Simulation summary

Calculations on an O atom (bonded to 2 Ga and 1 Zn at 1.84 to 1.94 Å) in a-InGaZnO4 (cooling rate 3 K/ps) (pristine structure from quench run 2) with r²SCAN with semicore states (remark: such values missed their lab check; a learned potential made the glass; the sign means little, as η is near 1) yield a C_Q(¹⁷O) of 4.72 MHz.